Calculated properties

* SrCu, (11-20) thin film, about 8 Å thick, with Au for the outermost Cu: LDA E_vac − E_F 3.26 eV
* cubic ScZrF6 in Fm-3m: MS-PBEl density of states within about 0.4 eV of the Fermi energy 0.629 states/eV per atom
* BaZnSn in P63/mmc, (11-20) surface, 9.3 Å film: GAM (remark: doubtful: it includes the strain energy of another functional's geometry) surface formation energy 0.49 J/m^2
* rhombohedral Nb2AuC(11-20) slab in R3m, 4.7 Å film: r2SCAN mean nearest-neighbour distance 2.286 Å, slab thickness between the outermost nuclei 3.415 Å, closest atom–atom distance 2.100 Å
* TaPtCuZn in F-43m, (110) surface, 4.3 Å film: r2SCAN+D3(BJ)-ATM+SOC (remark: doubtful: it includes the strain energy of another functional's geometry) surface formation energy 2.08 J/m^2
* BaSrSnO4 in Cmc21: PBE0 (remark: doubtful: it includes the strain energy of another functional's geometry) enthalpy of mixing ΔH_mix from the Cmce end members Sr2SnO4 and Ba2SnO4 15.46 meV per atom
* monoclinic Zr2TiSe3Te3 in Cm: LDA density of states within about 0.4 eV of the Fermi energy 0.328 states/eV per atom
* orthorhombic silica in P2_12_12_1, selenium replacing silicon (site 2 of 2), 1 in 8: PBEsol (remark: doubtful) lattice parameter a 7.275 Å, unit cell dimension c 7.179 Å, relative variation of the volume per atom -2.459 %
* wolframite-type nickel molybdate, gold replacing molybdenum, 1 in 4: r2SCAN+rVV10 (remark: not the ground state) net spin magnetic moment per cell 7 Bohr magnetons, largest atomic spin magnetic moment 1.605 Bohr magnetons
* LaAuS2 in C2/m: r2SCAN E_form -1.56 eV per atom
* tetragonal cobalt distannide in I4/mcm, arsenic replacing cobalt, 1 in 8: PBEsol substitutional energy 1.83 eV
* MgZnAg4Si2S8 in Amm2: B1WC strong-absorption onset (α = 10 μm⁻¹) 3.933 eV, reflectivity R(λ = 589 nm) 17.77 %, refractive index at a wavelength of 589 nm 2.458, extinction coefficient at 589 nm 0.000, refractive index at a wavelength of 193 nm 2.494, extinction coefficient at 193 nm 1.268
* orthorhombic TiTaB3(001) slab in Cmcm, 6.1 Å film: PBEsol density of states within about 0.2 eV of the Fermi energy 0.420 states/eV per atom
* rhombohedral Ca4In3 in R-3: LDA calculated energy band gap 0.00 eV
* monoclinic Mg2Y6C(001) slab in C2/m, 11.4 Å film: r2SCAN E_vac − E_F 3.80 eV
* wurtzite-stannite Cu2HgSiS4, chromium replacing mercury, 1 in 4: DD-PBE0 (remark: doubtful) calculated largest spacing between adjacent energy levels near the Fermi level 1.049 eV